First-principles data

Q: What does harmonic transition-state theory on rev-vdW-DF2 give for the reaction of adsorbed H2 with adsorbed Cl to form adsorbed HCl and adsorbed H on ruthenium (0001) (remark: this method missed its lab check on barriers; probably too high; only an estimate, as no saddle converged)?
A: The log10 of the forward rate constant in s⁻¹ (200 °C, per site at unit coverages) is -1.1, the log10 of the forward rate constant in s⁻¹ (300 °C, per site at unit coverages) is 1.7, the log10 of the forward rate constant in s⁻¹ (400 °C, per site at unit coverages) is 3.6 and the log10 of the backward rate constant in s⁻¹ (300 °C, per site at unit coverages) is 12.1.

Task: estimate the harmonic transition-state theory on optB88-vdW//rev-vdW-DF2 result for the reaction Al(CH3)2* + MoCl5* → Al(CH3)2Cl* + MoCl4* on Mo(111) (remark: the same calculation in rev-vdW-DF2 missed its lab check on barriers; a lower minimum lies just before the saddle; no saddle was found on the path; further bonds break past the saddle).
Answer: log10 of the forward rate constant in s⁻¹ (200 °C, per site at unit coverages) 13.0, log10 of the forward rate constant in s⁻¹ (300 °C, per site at unit coverages) 13.1 and log10 of the forward rate constant in s⁻¹ (400 °C, per site at unit coverages) 13.1